Simulation summary

hydrogen interstitial (H_i) in amorphous In2O3 by DFT-r2SCAN (remark: a learned potential made the glass; not checked against measurements; the RPA puts such levels lower in energy) → std. dev. over samples of the (+1/-1) CTL (lowest-energy site per charge state, hydride sites only at charge -1) 0.12 eV
Cu impurity at the Σ5 (210)[001] symmetric tilt grain boundary in face-centered cubic Rh, solute concentration at the boundary of 1 atom/0.81 nm² by RPBE (remark: the same calculation in r2SCAN missed its lab check) → E_seg at the most favorable segregation site, relative to a substitutional site in bulk Rh (negative if bound) -0.20 eV
pristine InP(110), Cl atom (bonded to Hf; one of 2 alike) of intact adsorbed HfCl4, surface coverage 0.68 nm⁻² by PBEsol ΔSCF on r2SCAN+rVV10 geometries (remark: its lab check passed, but had no case like this) → Cl 2p3/2 BE (vs. E_vac of the adsorbate-free surface, one-point calibration to experiment) 203.61 eV
Si0.5Ge0.5(100), with OH on each dimer's Si and H on its Ge, on alternate sides of the row by r2SCAN+rVV10 (remark: one random arrangement of the alloy; a thin slab's edges, which may be those of its other face) → valence band maximum relative to vacuum -4.69 eV, conduction band edge energy on the absolute vacuum scale -3.37 eV
β-Ga2O3 [C2/m], As migration by the interstitial mechanism, path: the lowest for long-range travel along one line, charge +3 by DFT-HSE06 (remark: not checked against measurements) → activation energy for migration 0.98 eV
rutile-structured TiO2 with 2 aluminum substituted for titanium and 1 missing oxygen atom per 16 formula units, film orientation: (101), strain: 50% of that for lattice match to SnO2, configuration: lowest-energy found, space group: P1, axes: ideal rutile by DFT-PBEsol (remark: not checked against measurements; the rutile cell can't hold a distortion that may lower it; for one orientation of the dopants; the cell is polar, so this may be a frozen ferroelectric's response; undoped rutile TiO2 comes out much too soft; includes local shifts around the defects) → ionic polarization calculated from formal charges 11.2 μC cm⁻²
free-standing Hf0.5Zr0.5O2 slab (parent phase: tetragonal P42/nmc, orientation: (001), cation layers: 4), Miller indices referred to a 3.6 × 3.6 × 5.2 Å cell, alternating Hf and Zr planes, 2 H2O adsorbed per 26 Å² cell on each surface by one-shot HSE06 on r2SCAN+rVV10 orbitals and geometries (remark: not checked against measurements; it may have no barrier to the lower form; sensitive to the arrangement of H; only metastable) → change in ionization potential relative to the bare film (from the bulk VBM, averaged over both surfaces) -2.35 eV
pristine W(110), reaction HfCp(NMe2)3 → C11H22HfN3* + H* (by C-H scission; HfCp(NMe2)3 = (cyclopentadienyl)tris(dimethylamido)hafnium) at a full inhibitor layer of benzenethiol (bound by PhSH → C6H5* + S* + ½ H2; 2.0 per nm²), 1.48 nm² supercell by optB88-vdW//r2SCAN+rVV10 (remark: not checked against measurements) → transition-state level, with the zero of energy at the separated reactants -0.31 eV, surface reaction barrier starting from the adsorbed state 0.85 eV, shift of the transition-state energy by the inhibitor, inhibited less uninhibited surface, each at its best site 2.21 eV
F-covered Ru(0001) (4.0 F atoms per nm² on the terrace), etch step *RuO + *F → RuOF(g) (the Ru is an adatom, and takes F from the terrace), 1.01 nm² surface cell by rev-vdW-DF2//r2SCAN+rVV10 (remark: not checked against measurements; a structure isn't fully relaxed; its electronic state is in doubt) → E_rxn to the adsorbed product state 0.00 eV
Os [P63/mmc], free-standing 0.41 nm thick (11-20) film, 3 atomic layers, 300 K, current along [0001] by RPBE on rescaled r2SCAN geometries (remark: not checked against measurements; functionals differ widely on its moments) → ballistic conductance per unit width for a Fermi level shift of -0.2 eV 6.68 G₀/nm, ballistic conductance per unit width for a Fermi level shift of -0.1 eV 6.99 G₀/nm, ballistic conductance per unit width for a Fermi level shift of +0.1 eV 7.83 G₀/nm, ballistic conductance per unit width for a Fermi level shift of +0.2 eV 8.10 G₀/nm
clean GaAs(001) with the c(4×4)β reconstruction, reaction HCl(g) → Cl* + H* (dissociative adsorption) at the two atoms of one dimer (bare As and bare As), central member of a block of dimers, supercell area 1.28 nm² by RPBE//r2SCAN+rVV10 (remark: r2SCAN+rVV10 missed its lab check on barriers) → barrier height referenced to the adsorbed state 1.01 eV, ΔE‡ measured from the infinitely separated reactants 1.06 eV, reverse barrier 0.16 eV, maximum uphill energy along the reaction pathway, from any state to any later one 1.06 eV
dissociative electron ionisation of an isolated SnCl4 molecule into SnCl3⁺, atomic chlorine and 2 outgoing electrons by ωB97M-V//ωB97X-D3(BJ) (remark: not checked against measurements) → thermodynamic threshold energy at 0 K 12.23 eV
Mo(CH2CHCHCH2)3(g) + 12 H2O(g) → Mo(s) + 12 CO(g) + 21 H2(g) by CCSD(T) with measured sublimation enthalpies → reaction enthalpy at 298 K 12.57 eV
gas-phase reaction Si(CH3)2(N(CH3)2)2 + Si(O)(OSiH3)3 → Si(CH2)(CH3)(N(CH3)2)2 + Si(OH)(OSiH3)3, second reactant: a molecular model of a non-bridging oxygen, which is an Si-O radical; surface modeled: silica by transition-state theory with Eckart tunneling on ωB97M-V//ωB97X-D3(BJ) (remark: not checked against measurements; overstated, as the saddle lies below the reactants) → log10(k∞/cm³ molecule⁻¹ s⁻¹) at 100 °C -15.2, log10(k∞/cm³ molecule⁻¹ s⁻¹) at 200 °C -15.7, log10(k∞/cm³ molecule⁻¹ s⁻¹) at 300 °C -16.0, log10(k∞/cm³ molecule⁻¹ s⁻¹) at 400 °C -16.2
h-BN [P6_3/mmc, No. 194], interstitial Mn atom (Mn_i) by r2SCAN+rVV10 with HSE06 band edges (remark: a lower state may be missing; such peaks were too low in GaN) → emission peak energy for radiative hole capture in charge state 0 2.75 eV
pristine TiN(100), reaction Ru(tmm)(CO)3 → Ru(tmm)(CO)2* + CO* (Ru(tmm)(CO)3 = tricarbonyl(trimethylenemethane)ruthenium) at a full inhibitor layer of pivalic acid (bound by tBuCOOH → C5H9O2* + ½ H2; 3.9 per nm²), 1.78 nm² surface unit cell, gas-phase pressure of 10 Pa by transition-state theory on rev-vdW-DF2//r2SCAN+rVV10 (remark: not checked against measurements; from a constrained structure, not a true saddle; its electronic state is in doubt; the final products' energy is unknown; the reference layer relaxed to a lower form; with estimated vibrations) → common logarithm of the net per-site reaction rate in s⁻¹ at 150 °C, competition from other reactions ignored -72.3, common logarithm of the net per-site reaction rate in s⁻¹ at 250 °C, competition from other reactions ignored -59.0, common logarithm of the net per-site reaction rate in s⁻¹ at 350 °C, competition from other reactions ignored -49.9
nonpolar orthorhombic Pbcn Hf0.5Zr0.5O2 co-doped with 6.25% Nb on the cation sublattice and 3.12% N on the anion sublattice, σ = 0, single SQS configuration, Hf15Zr15Nb2O62N2 by DFT-PBEsol (remark: not checked against measurements) → shortest cell edge in the pseudocubic setting 4.937 angstrom, intermediate pseudocubic lattice parameter 5.187 angstrom, longest pseudocubic lattice parameter 5.694 angstrom
the gas-phase ligand exchange MoCl4 + SiH3N(CH3)2 → Mo(N(CH3)2)Cl3 + SiH3Cl by r2SCAN-D4//ωB97X-D3(BJ) (remark: not checked against measurements) → 298 K reaction enthalpy -29.1 kJ mol⁻¹
amorphous Ta2O5 surface with an OH density of 4.7 nm⁻², MoO2Cl2 adsorbed on a full inhibitor layer of acetic acid (bound by AcOH + OH* → C2H3O2* + H2O; 3.9 per nm²), less one molecule per cell,, 1.27 nm² supercell by transition-state theory on ωB97M-V//r2SCAN+rVV10 (remark: not checked against measurements; one patch of a glass that a learned potential made; the slab has a lower form; with estimated vibrations) → activation energy of non-dissociative desorption at 400 °C (Arrhenius) 1.79 eV, log10(k_des/s⁻¹) for molecular desorption at 250 °C 1.6, log10(k_des/s⁻¹) for molecular desorption at 400 °C 5.4, log10(k_des/s⁻¹) for molecular desorption at 550 °C 7.9
pseudomorphic Rh on Au(100), 2 monolayers by r2SCAN+rVV10 → work function 4.49 eV, minimum interatomic distance between the first monolayer and substrate Au 2.85 angstrom, Bader charge per atom in the first layer 0.12 e, magnitude of the topmost atomic layer's Hirshfeld magnetic moment per atom (spin only) 1.51 μ_B, top-layer d-band centroid relative to the Fermi energy -1.82 eV
wurtzite GaN [P6_3mc, No. 186], interstitial Ru atom (Ru_i), M_tot = 1 μ_B at q = +1, M_tot = 0 μ_B at q = 0, metastable state at q = 0 by DFT-r2SCAN (remark: one charge is never the lowest (negative U); one charge would lose its carrier to a band; such values missed their lab check) → relaxation energy in charge state +1, from the equilibrium geometry of charge state 0 1.15 eV, Huang–Rhys factor in charge state +1, starting from the geometry of charge state 0 57, energy of the effective phonon mode at charge +1, 1D configuration coordinate for the +1/0 transition 18 meV, energy of the effective phonon mode at charge 0, 1D configuration coordinate for the +1/0 transition 17 meV, PL band width W(0 K) for hole capture by the 0 state 0.35 eV
solid Cu2(C10H17N2)2 (C10H17N2 has SMILES CC1(C)CC2CC(C)(C)[N-]C2=N1), molecular crystal, space group Pbca, 4 formula units per primitive cell by r2SCAN-D4//rev-vdW-DF2 (remark: the same calculation in rev-vdW-DF2 missed its lab check on differences between like compounds; melting and decomposition are ignored; this method overstates metal-organics' vapor pressures, on average over tenfold) → vapour pressure at 25 °C expressed as log₁₀(p/Pa) -7.6, vapour pressure at 200 °C expressed as log₁₀(p/Pa) 1.5, vapour pressure at 250 °C expressed as log₁₀(p/Pa) 2.9, vapour pressure at 300 °C expressed as log₁₀(p/Pa) 4.1, temperature giving 1 Torr saturation vapor pressure over the solid 494 K
hydroxylated monoclinic ZrO2(-111), with 4.5 bridging OH per nm², inhibitor layer of (dimethylamino)trimethylsilane (bound by SiMe3(NMe2) + H* → SiC3H9* + C2H7N), 1.33 nm² cell by ωB97M-V//r2SCAN+rVV10 (remark: r2SCAN+rVV10 missed its lab check on layers' densities and losses) → areal density at saturation (limit: no sites left, or further molecules bound more than 0.5 eV less strongly than the first) 3.0 molecules per nm²
dangling bond on an N atom bonded to three Ga, near Si3N4/polar-GaN interfaces, 0.8 Å into the GaN from interface 2, the N face, (000-1), of GaN against Si3N4, total charge 0, reaction: N-H + H′2 → N-H′ + HH′ by r2SCAN+rVV10 (remark: one path at one site in one model; an end point may not be fully relaxed; not checked against measurements) → energy of the final state with respect to the neutral passivated site alone and a free H2 molecule 0.26 eV
Al3Sc [Pm-3m], interstitial Cl, most stable site, Cl taken from HCl with release of H2 by PBEsol on rescaled r2SCAN geometries (remark: not checked against measurements) → heat of solution without zero-point correction 4.09 eV, energy of solution corrected for zero-point vibrations using r2SCAN frequencies 4.08 eV
a-InGaZnO4, O atom (bonded to 1 In, 1 Ga and 1 Zn; 3.62 Å from the defect) at an O vacancy holding one H (charge -1; as H on metal; the missing O was bonded to 1 In, 1 Ga and 1 Zn; nearest metals Ga at 1.4 Å, In at 1.7 Å, Zn at 2.2 Å, Zn at 3.3 Å and In at 3.5 Å) by HSE06 on r2SCAN geometries (remark: such values missed their lab check; a learned potential made the glass; metals trap two of the electrons, and in HSE06 such forms are almost never as stable as charge +1) → ¹⁷O NMR quadrupolar coupling parameter C_Q 4.74 MHz
oxygen-vacancy–hydrogen complex near the interface of an amorphous HfO2 film on amorphous In2O3, distance from interface 1 into the amorphous In2O3: 0.6 Å by DFT-r2SCAN (remark: one site in one model; one charge is only metastable; the glass itself may hold the carrier; the passivant doesn't stay bonded at the defect; includes a wider rearrangement of the stack; the same calculation in HSE06 missed its lab check) → thermodynamic charge-state transition energy (+3/+2) measured from the valence band top of amorphous In2O3 1.60 eV, thermodynamic charge-state transition energy (+3/+1) measured from the valence band top of amorphous In2O3 1.22 eV
otherwise H-covered Si(001)-2×1, band of the rock of SiH3 bonded to Ge (2 modes per cell) at the reacting site after the step Si2H6(g) → SiH3* + SiH3* (at the two atoms of one dimer (bare Si and bare Ge)), 2.4 nm² cell by DFT-PBEsol (remark: not checked against measurements; the product may have lower forms) → out-of-plane IR intensity per cell 0.0 km/mol
product complex of the gas-phase ligand exchange Ti(N(CH3)2)3Cp + BH3 → TiH(N(CH3)2)2Cp + BH2N(CH3)2, singlet state by PW6B95-D3(BJ)//ωB97X-D3(BJ) (remark: not checked against measurements) → ΔH(298 K) relative to separated reactants -171.1 kJ mol⁻¹
Ir [Fm-3m, No. 225], hop of a single Pd impurity into an adjacent Ir vacancy, d = 2.72 Å, Δ(x, y, z) = (0, 0.5, 0.5) in fractional coordinates by r2SCAN + a wind-force scattering model (remark: this method missed its lab check; the calculated sign isn't robust; its sign is often wrong in transition metals) → wind effective charge–resistivity product K for current along the hop direction (negative if the atom is pushed with the electrons) -8 μΩ cm
Si3N4 [P63/m], cleavage on the (10-11) plane, β-Si3N4-type structure, cut between atomic planes 0.26 Å apart, with N outermost on both sides by DFT-r2SCAN (remark: on a k-mesh that may miss the band edges) → computed bandgap at a rigid opening displacement of 0.15 Å 4.82 eV, computed bandgap at a rigid opening displacement of 0.3 Å 4.39 eV, computed bandgap at a rigid opening displacement of 0.45 Å 3.82 eV, computed bandgap at a rigid opening displacement of 0.6 Å 3.18 eV, computed bandgap at a rigid opening displacement of 0.8 Å 2.38 eV, computed bandgap at a rigid opening displacement of 1.05 Å 1.53 eV
loss of PF3* from Ir(PF3)* to leave Ir* on the Si-terminated (011) facet of IrSi (axes chosen so that b < a < c) by RPBE//rev-vdW-DF2 → energy barrier for the surface reaction from the adsorbed initial state 2.06 eV